Task: estimate the r2SCAN result for zavaritskite (BiOF) (P4/nmm, no. 129).
Answer: density 9.31 g/cm³, energy above competing phases -23 meV/atom and cohesive energy 3.94 eV/atom
In experiments on it, the density is 9.1 g/cm³ (E0_1 type).

Q: What does r²SCAN+rVV10 give for Ca2ThHfAs4 (P2/m, no. 10)?
A: The energy of formation is -1.44 eV per atom.

Q: What does G0W0 with spin-orbit coupling give for BaAu2(SO4)4 (C2/m, no. 12)?
A: The calculated band gap is 4.68 eV.

Task: estimate the r2SCAN result for AlGeSe (R-3m, no. 166).
Answer: net moment 0.00 μB per atom